First-principles data

PBEsol run on orthorhombic VSnS3Se (space group Ima2), -1% biaxial strain in the (001) plane finished: longest Se–neighbour distance in the first coordination sphere = 2.931 Å, out-of-plane strain normal to (001) = 0.456 %
r2SCAN run on Sb4SeTe5 (space group Imm2), at 4.5 GPa finished: longest Se–neighbour distance in the first coordination sphere = 3.049 Å, volume change = -7.821 %
r2SCAN run on monoclinic Mg2Pb5S5Se2 (space group Cm), -2% uniaxial strain along [010] finished: longest Se–neighbour distance in the first coordination sphere = 3.247 Å, mean lateral strain ε_lat = 0.596 %
HSE06 run on monoclinic HgZnSe2 (space group Cm), +0.75% uniaxial strain along [11-20] finished: longest Se–neighbour distance in the first coordination sphere = 2.649 Å, mean lateral strain ε_lat = -0.236 %
r2SCAN+rVV10 run on monoclinic MoSn2S4Se2 (space group C2/m), +1% biaxial strain in the (001) plane finished: longest Se–neighbour distance in the first coordination sphere = 2.688 Å, out-of-plane strain normal to (001) = -1.077 %
r2SCAN run on Cd4SeTeS2 (space group Amm2) finished: longest Se–neighbour distance in the first coordination sphere = 2.679 Å
r2SCAN+rVV10 run on orthorhombic Ge4SeTe3 (space group Pmc21), +3% biaxial strain in the (001) plane finished: longest Se–neighbour distance in the first coordination sphere = 2.677 Å, out-of-plane strain normal to (001) = 0.174 %
rev-vdW-DF2 run on orthorhombic Se (space group C2221), -2% uniaxial strain along [010] finished: longest Se–neighbour distance in the first coordination sphere = 2.517 Å, mean lateral strain ε_lat = 1.070 %
r2SCAN+D3(BJ) run on C8H20Cl4Se2Sn (space group P21/c), at 1 GPa finished: longest Se–neighbour distance in the first coordination sphere = 1.969 Å, volume change = -6.630 %
r2SCAN+D3(BJ) run on monoclinic Bi4Se7S (space group Cm), -0.8% uniaxial strain along [010] finished: longest Se–neighbour distance in the first coordination sphere = 2.947 Å, mean lateral strain ε_lat = 0.201 %
HSE06+D3 run on In3GaSe3S (space group Cm), -1% biaxial strain in the (100) plane finished: longest Se–neighbour distance in the first coordination sphere = 2.637 Å, out-of-plane strain normal to (100) = 0.657 %
r2SCAN+rVV10 run on monoclinic ZrTiSe3Te (space group Cm), at 1.5 GPa finished: longest Se–neighbour distance in the first coordination sphere = 2.669 Å, volume change = -4.310 %
r2SCAN run on triclinic Hf5ZrSe8 (space group P1), -0.5% uniaxial strain along [001] finished: longest Se–neighbour distance in the first coordination sphere = 2.926 Å, mean lateral strain ε_lat = 0.176 %
r2SCAN run on orthorhombic TiSe (space group Pnma), -0.8% uniaxial strain along [001] finished: longest Se–neighbour distance in the first coordination sphere = 2.771 Å, mean lateral strain ε_lat = 0.210 %
PBEsol run on triclinic CaAg2PbSSe3 (space group P1) finished: longest Se–neighbour distance in the first coordination sphere = 3.139 Å